DFT results

gallium vanadium iodide GaVI$_{4}$ [P2/m]
functional: r²SCAN
average spin moment per V atom including induced moments: 2.14 μB

KGdSiS4 [P21]
functional: r2SCAN+rVV10
average spin moment per Gd atom including induced moments: 7 μB